DFT results

With rev-vdW-DF2, we obtain for a (100) slab of tungsten diphosphide (WP2) (No. 12) (film 14.9 angstroms in thickness) an electron work function of 4.87 eV. Calculations on a (110) slab of ordered Zr0.5Ti0.5N (No. 123) (film 8.8 angstroms in thickness) with PBEsol yield an electron work function of 2.38 eV. With PBE, we obtain for the (110) surface of AgCdSb (F-43m) (9.3 Å film) an electron work function of 4.29 eV. Calculations on a (100) slab of BaFe2PAs (No. 107) (film 5.8 angstroms in thickness) with PBE (remark: doubtful) yield an electron work function of 3.66 eV. Calculations on a (110) film of NiPt (approx. thickness: 8 Å, orientation: {100} (parent cubic basis)) with PBEsol yield an electron work function of 5.38 eV. With rev-vdW-DF2, we obtain for a sheet of CrTaTe4 (No. 31) (1 monolayer) an electron work function of 4.84 eV. Calculations on a (001) slab of β-iron monoboride (No. 62) (film 4.0 angstroms in thickness) with PBE yield an electron work function of 4.73 eV. Measurements on FeB (Pnma) find a work function of 3.6 eV. Calculations on the (100) surface of NiCuAl2 (Imm2) (5.5 Å film) with PBE yield an electron work function of 4.11 eV.